Computed values

At the DFT (r2SCAN) level, YAu₄Zn₃ intermetallic (No. 166) shows a 4d-projected local density of states at the Fermi level per eV per yttrium atom of 0.87, a 5d-projected local density of states at the Fermi level per eV per gold atom of 0.078 and a 3d-projected local density of states at the Fermi level per eV per zinc atom of 0.006.

According to DFT (r2SCAN), Rb₆Zn₂O₅ (rubidium zinc oxide) (No. 12) has a conduction-band effective mass of 0.41 m_e.

At the DFT (r2SCAN) level, ScNi₉Al₂ intermetallic (No. 123) shows a calculated bandgap energy of 0.00 eV.

At the DFT (r2SCAN) level, Mn₅Co intermetallic (No. 123) shows a bare Drude plasma energy of 4.14 eV, a minimum unscreened ħω_p over polarizations of 2.90 eV, a lowest plasmon frequency of 14.46 eV, an αs (opaque sample) of 46 %, a daylight transmission at 10 nm thickness of 28 % and a bandwidth of hyperbolic dispersion of 0.00 eV.